Crystal, Case, Functional, Remark, Result
amorphous Ga-Zn oxide (Ga:Zn = 1:1), "O atom (bonded to 1 Ga and 2 Zn; 2.97 Å from the defect) at an O vacancy (charge 0; the missing O was bonded to 1 Ga and 3 Zn; nearest metals Zn at 1.6 Å, Zn at 1.6 Å, Zn at 1.9 Å, Ga at 2.2 Å and Ga at 3.2 Å)", LAK on r2SCAN geometries, such values missed their lab check; a learned potential made the glass, NQCC C_Q for ¹⁷O 3.94 MHz
amorphous In-Ga-O with In:Ga = 1:2, "O atom (bonded to 1 In and 2 Ga at 1.84 to 2.10 Å), undefected host, quenched structure no. 6", r2SCAN meta-GGA, such values missed their lab check; a learned potential made the glass, NQCC C_Q for ¹⁷O 5.38 MHz; η_Q 0.25
In2O3 in the amorphous state, "O atom (bonded to 4 In; 3.14 Å from the defect) at an O vacancy with one H 2.1 Å away (charge -1; as H on metal; the missing O was bonded to 3 In; the metals nearest to the vacant site are In at 1.6 Å, In at 1.8 Å, In at 2.1 Å, In at 3.6 Å and In at 3.8 Å)", HSE06 on r2SCAN geometries, "such values missed their lab check; a learned potential made the glass; it may ionize in a larger cell; metals trap two of the electrons, and in HSE06 such forms are almost never as stable as charge +1", NQCC C_Q for ¹⁷O -3.67 MHz
amorphous InGaZnO4 (cooled at 3 K/ps), "O atom (bonded to 1 Ga and 3 Zn at 1.87 to 2.05 Å), defect-free, quenched sample 6", r2SCAN meta-GGA, such values missed their lab check; a learned potential made the glass, NQCC C_Q for ¹⁷O -2.87 MHz; η_Q 0.77
amorphous 1:3:6 indium-gallium-zinc oxide, "O atom (bonded to 1 Ga and 2 Zn; 3.54 Å from the defect) at an O vacancy holding one H (charge -1; as H on metal; the missing O was bonded to 2 Ga and 2 Zn; nearest metals Zn at 1.8 Å, Zn at 2.2 Å, Ga at 2.7 Å, Ga at 3.1 Å and Ga at 3.4 Å)", HSE06 on r2SCAN geometries, "such values missed their lab check; a learned potential made the glass; it may ionize in a larger cell; metals trap two of the electrons, and in HSE06 such forms are almost never as stable as charge +1; the sign means little, as η is near 1", NQCC C_Q for ¹⁷O 4.39 MHz
amorphous 2:1:3 indium-gallium-zinc oxide, "O atom (bonded to 2 In and 2 Zn; 2.38 Å from the defect) at an O vacancy holding two H (charge 0; as two H on metals; the missing O was bonded to 4 In; nearest metals In at 2.2 Å, In at 2.3 Å, In at 2.4 Å, In at 2.8 Å and Zn at 3.0 Å)", LAK on r2SCAN geometries, such values missed their lab check; a learned potential made the glass, NQCC C_Q for ¹⁷O 2.28 MHz
amorphous 5:1:6 indium-gallium-zinc oxide, "O atom (bonded to 3 In and 1 Zn at 2.00 to 2.34 Å), undefected host, quenched structure no. 7", HSE06 on r2SCAN geometries, such values missed their lab check; a learned potential made the glass, NQCC C_Q for ¹⁷O 3.28 MHz
amorphous In-Ga-Zn oxide (In:Ga:Zn = 1:3:2), "O atom (bonded to 1 In, 1 Ga and 2 Zn; 2.92 Å from the defect) at interstitial H (charge -1; as a hydroxyl; nearest metals Ga at 2.4 Å, Zn at 2.4 Å, In at 2.7 Å, Ga at 3.0 Å and Ga at 3.0 Å)", HSE06 on r2SCAN geometries, "such values missed their lab check; a learned potential made the glass; metals trap two of the electrons, and in HSE06 such forms are almost never as stable as charge +1", NQCC C_Q for ¹⁷O -2.62 MHz
amorphous 4:1:1 indium-gallium-zinc oxide, "O atom (bonded to 2 In and 2 Zn at 2.02 to 2.26 Å), undefected host, quenched structure no. 7", HSE06 on r2SCAN geometries, such values missed their lab check; a learned potential made the glass, NQCC C_Q for ¹⁷O 3.18 MHz
amorphous In-Zn-O with In:Zn = 1:2, "O atom (bonded to 1 In and 3 Zn at 1.91 to 2.22 Å), undefected host, quenched structure no. 4", HSE06 on r2SCAN geometries, such values missed their lab check; a learned potential made the glass, NQCC C_Q for ¹⁷O -1.23 MHz
amorphous Ga-Zn-O with Ga:Zn = 1:2, "O atom (of a hydroxyl; neighbours Ga at 1.91 Å (which has 4 O), Zn at 2.02 Å (4 O); H at 0.984 Å; 0.98 Å from the defect) at interstitial H (charge +1; as a hydroxyl; nearest metals Ga at 2.5 Å, Zn at 2.5 Å, Zn at 2.8 Å, Ga at 3.0 Å and Zn at 3.3 Å)", LAK on r2SCAN geometries, such values missed their lab check; a learned potential made the glass; includes a lasting rearrangement of the glass, NQCC C_Q for ¹⁷O 7.00 MHz; η_Q 0.59
amorphous In-Zn-O with In:Zn = 5:1, "O atom (bonded to 2 In and 1 Zn; to 2 In and 2 Zn without the defect; 1.97 Å from the defect) at an O vacancy (charge +2; the missing O was bonded to 3 In and 1 Zn; nearest metals Zn at 2.1 Å, In at 2.4 Å, In at 2.5 Å, In at 2.6 Å and In at 3.1 Å)", r2SCAN meta-GGA, such values missed their lab check; a learned potential made the glass, NQCC C_Q for ¹⁷O 4.10 MHz; η_Q 0.09
amorphous In-Ga-O with In:Ga = 2:1, "O atom (bonded to 1 In and 2 Ga; to 2 In and 2 Ga without the defect; 2.09 Å from the defect) at interstitial H (charge -1; as a hydroxyl; nearest metals Ga at 2.5 Å, In at 2.6 Å, In at 2.7 Å, Ga at 2.8 Å and In at 3.5 Å)", r2SCAN meta-GGA, "such values missed their lab check; a learned potential made the glass; it may ionize in a larger cell; metals trap two of the electrons, and in HSE06 such forms are almost never as stable as charge +1", NQCC C_Q for ¹⁷O -4.25 MHz; η_Q 0.61
amorphous In-Ga-Zn oxide (In:Ga:Zn = 1:1:2), "O atom (bonded to 1 In and 2 Ga; 3.02 Å from the defect) at an O vacancy (charge 0; the missing O was bonded to 2 Ga and 1 Zn; nearest metals Ga at 1.5 Å, Ga at 1.7 Å, Zn at 2.0 Å, Zn at 3.5 Å and Ga at 3.6 Å)", HSE06 on r2SCAN geometries, such values missed their lab check; a learned potential made the glass, NQCC C_Q for ¹⁷O 5.42 MHz
amorphous 5:1:3 indium-gallium-zinc oxide, "O atom (bonded to 1 Ga and 3 Zn; 2.02 Å from the defect) at an O vacancy (charge +2; the missing O was bonded to 2 In and 2 Zn; nearest metals Zn at 1.8 Å, Zn at 2.0 Å, In at 2.4 Å, In at 2.4 Å and Ga at 3.1 Å)", LAK on r2SCAN geometries, such values missed their lab check; a learned potential made the glass; includes a lasting rearrangement of the glass, NQCC C_Q for ¹⁷O -2.53 MHz
amorphous Ga-Zn-O with Ga:Zn = 1:5, "O atom (bonded to 1 Ga and 2 Zn; 2.85 Å from the defect) at interstitial H (charge -1; as H on metal; nearest metals Zn at 1.6 Å, Zn at 1.7 Å, Zn at 2.8 Å, Zn at 3.1 Å and Zn at 3.2 Å)", LAK on r2SCAN geometries, such values missed their lab check; a learned potential made the glass; usually not the lowest form at this charge; includes a lasting rearrangement of the glass, NQCC C_Q for ¹⁷O 3.25 MHz
amorphous 1:2:1 indium-gallium-zinc oxide, "O atom (bonded to 3 Ga at 1.80 to 1.94 Å), undefected host, quenched structure no. 6", r2SCAN meta-GGA, such values missed their lab check; a learned potential made the glass, NQCC C_Q for ¹⁷O 5.08 MHz; η_Q 0.69
amorphous In-Ga-O with In:Ga = 1:5, "O atom (bonded to 3 Ga; 1.87 Å from the defect) at interstitial H (charge -1; as a hydroxyl; nearest metals Ga at 2.5 Å, Ga at 2.5 Å, Ga at 2.6 Å, Ga at 2.6 Å and Ga at 3.0 Å)", LAK on r2SCAN geometries, "such values missed their lab check; a learned potential made the glass; metals trap two of the electrons, and in HSE06 such forms are almost never as stable as charge +1", NQCC C_Q for ¹⁷O 3.34 MHz
amorphous Ga-Zn-O with Ga:Zn = 2:1, "O atom (bonded to 2 Ga and 2 Zn; 3.33 Å from the defect) at interstitial H (charge -1; as a hydroxyl; nearest metals Zn at 2.4 Å, Ga at 2.4 Å, Ga at 2.4 Å, Zn at 2.5 Å and Ga at 2.6 Å)", HSE06 on r2SCAN geometries, such values missed their lab check; a learned potential made the glass; metals trap two of the electrons; includes a lasting rearrangement of the glass, NQCC C_Q for ¹⁷O 2.49 MHz
amorphous In-Ga-Zn oxide (In:Ga:Zn = 2:3:1), "O atom (bonded to 1 In and 2 Ga; 2.82 Å from the defect) at interstitial H (charge +1; as a hydroxyl; nearest metals Ga at 2.5 Å, Ga at 2.6 Å, Ga at 2.6 Å, Zn at 2.7 Å and In at 2.8 Å)", LAK on r2SCAN geometries, such values missed their lab check; a learned potential made the glass, NQCC C_Q for ¹⁷O 5.47 MHz
Ga2O3 in the amorphous state, "O atom (bonded to 3 Ga at 1.84 to 1.94 Å), undefected host, quenched structure no. 8", HSE06 on r2SCAN geometries, such values missed their lab check; a learned potential made the glass, NQCC C_Q for ¹⁷O 6.42 MHz
amorphous Ga-Zn oxide (Ga:Zn = 5:1), "O atom (of a hydroxyl; neighbours Ga at 1.96 Å (which has 5 O), Ga at 1.97 Å (5 O); H at 1.005 Å; 1.01 Å from the defect) at interstitial H (charge +1; as a hydroxyl; nearest metals Ga at 2.3 Å, Ga at 2.4 Å, Ga at 2.5 Å, Ga at 2.6 Å and Ga at 3.4 Å)", r2SCAN meta-GGA, such values missed their lab check; a learned potential made the glass; includes a lasting rearrangement of the glass, NQCC C_Q for ¹⁷O 7.34 MHz; η_Q 0.14
amorphous 1:1:4 indium-gallium-zinc oxide, "O atom (neighbours Zn at 1.95 Å (which has 4 O), In at 2.12 Å (4 O), In at 2.15 Å (4 O), Zn at 2.26 Å (4 O); 2.56 Å from the defect) at an O vacancy (charge 0; the missing O was bonded to 1 In, 1 Ga and 2 Zn; nearest metals Ga at 1.6 Å, Zn at 1.7 Å, In at 2.1 Å, Zn at 2.6 Å and Ga at 3.3 Å)", LAK on r2SCAN geometries, such values missed their lab check; a learned potential made the glass, NQCC C_Q for ¹⁷O -2.65 MHz; η_Q 0.76
amorphous In-Zn oxide (In:Zn = 1:5), "O atom (bonded to 4 Zn; 3.47 Å from the defect) at interstitial H (charge -1; as H on metal; nearest metals Zn at 1.6 Å, Zn at 1.7 Å, Zn at 2.9 Å, Zn at 3.2 Å and Zn at 3.2 Å)", LAK on r2SCAN geometries, such values missed their lab check; a learned potential made the glass; usually not the lowest form at this charge; includes a lasting rearrangement of the glass, NQCC C_Q for ¹⁷O -1.45 MHz
amorphous In-Zn-O with In:Zn = 2:1, "O atom (bonded to 2 In and 2 Zn; 3.50 Å from the defect) at an O vacancy (charge 0; the missing O was bonded to 1 In and 3 Zn; nearest metals Zn at 1.9 Å, In at 2.2 Å, Zn at 2.3 Å, Zn at 2.3 Å and In at 3.3 Å)", LAK on r2SCAN geometries, such values missed their lab check; a learned potential made the glass; includes a lasting rearrangement of the glass, NQCC C_Q for ¹⁷O 2.04 MHz
amorphous In-Ga oxide (In:Ga = 3:1), "O atom (bonded to 3 In and 1 Ga; 3.69 Å from the defect) at interstitial H (charge +1; as a hydroxyl; nearest metals Ga at 2.4 Å, In at 2.6 Å, In at 2.7 Å, In at 3.4 Å and In at 3.6 Å)", LAK on r2SCAN geometries, such values missed their lab check; a learned potential made the glass, NQCC C_Q for ¹⁷O -2.34 MHz
amorphous 3:2:1 indium-gallium-zinc oxide, "O atom (bonded to 2 In and 2 Ga at 1.83 to 2.22 Å), undefected host, quenched structure no. 5", HSE06 on r2SCAN geometries, such values missed their lab check; a learned potential made the glass, NQCC C_Q for ¹⁷O -3.08 MHz
amorphous In-Zn-O with In:Zn = 1:3, "O atom (bonded to 4 Zn; 3.25 Å from the defect) at interstitial H (charge -1; as a hydroxyl; nearest metals Zn at 2.4 Å, Zn at 2.7 Å, Zn at 2.7 Å, In at 2.8 Å and In at 2.9 Å)", r2SCAN meta-GGA, "such values missed their lab check; a learned potential made the glass; it may ionize in a larger cell; metals trap two of the electrons, and in HSE06 such forms are almost never as stable as charge +1; includes a lasting rearrangement of the glass", NQCC C_Q for ¹⁷O -1.59 MHz; η_Q 0.41
amorphous In-Ga oxide (In:Ga = 1:1), "O atom (bonded to 2 In and 2 Ga; 2.97 Å from the defect) at interstitial H (charge +1; as a hydroxyl; nearest metals Ga at 2.4 Å, Ga at 2.5 Å, In at 2.6 Å, In at 2.6 Å and In at 2.7 Å)", HSE06 on r2SCAN geometries, such values missed their lab check; a learned potential made the glass, NQCC C_Q for ¹⁷O -2.45 MHz
amorphous 3:1:1 indium-gallium-zinc oxide, "O atom (bonded to 3 In and 1 Zn; 3.04 Å from the defect) at interstitial H (charge -1; as a hydroxyl; nearest metals Zn at 2.3 Å, In at 2.5 Å, Zn at 2.5 Å, In at 2.7 Å and In at 3.0 Å)", r2SCAN meta-GGA, "such values missed their lab check; a learned potential made the glass; metals trap two of the electrons, and in HSE06 such forms are almost never as stable as charge +1", NQCC C_Q for ¹⁷O 1.32 MHz; η_Q 0.50
amorphous 1:4:1 indium-gallium-zinc oxide, "O atom (bonded to 1 In, 1 Ga and 1 Zn; 2.71 Å from the defect) at interstitial H (charge -1; as H on metal; nearest metals Zn at 1.8 Å, In at 1.9 Å, Ga at 2.9 Å, Zn at 2.9 Å and In at 3.1 Å)", LAK on r2SCAN geometries, such values missed their lab check; a learned potential made the glass; usually not the lowest form at this charge, NQCC C_Q for ¹⁷O 4.72 MHz
amorphous 2:1:1 indium-gallium-zinc oxide, "O atom (bonded to 3 In and 1 Zn; 2.68 Å from the defect) at an O vacancy (charge 0; the missing O was bonded to 3 In and 1 Zn; nearest metals Zn at 1.5 Å, In at 2.1 Å, In at 2.1 Å, In at 2.6 Å and In at 3.5 Å)", LAK on r2SCAN geometries, such values missed their lab check; a learned potential made the glass; it may ionize in a larger cell, NQCC C_Q for ¹⁷O 1.46 MHz